BaCa$_{3}$Mg$_{4}$Bi$_{8}$ in I4mm, #107 by HSE (remark: doubtful: it includes the strain energy of another functional's geometry) → mixing energy relative to BaMgBi$_{2}$ and CaMgBi$_{2}$ in the P4/nmm structure -0.491 meV atom⁻¹